We ran DFT (r2SCAN) on Zn$_2$Au$_4$Mg$_3$ in C2/m and found that its stiffness coefficient c$_{11}$ is 105 GPa, its stiffness coefficient c$_{12}$ is 102 GPa, its stiffness coefficient c$_{13}$ is 59.6 GPa, its stiffness coefficient c$_{22}$ is 122 GPa, its stiffness coefficient c$_{23}$ is 81.3 GPa and its stiffness coefficient c$_{33}$ is 137 GPa.
When Zn$_2$Zr$_{13}$ in P-1 is calculated with DFT (r2SCAN), the stiffness coefficient c$_{45}$ is 9.2 GPa, the stiffness coefficient c$_{46}$ is 8.8 GPa and the stiffness coefficient c$_{56}$ is 4.2 GPa.